Computed values

With harmonic transition-state theory on r2SCAN+rVV10//rev-vdW-DF2, we obtain for the Ir(acac)(CO)2* → Ir(CO)2* + acac* step on iridium (211) precovered with 5.5 H per nm² (1.82 nm² cell, acac: acetylacetonate) (remark: the same calculation in rev-vdW-DF2 missed its lab check on clean surfaces' barriers; may be too fast, as any rise to the separated fragments isn't counted) a log10 of the reaction probability per collision from the gas (300 °C, if the layer doesn't block it) of 0.0.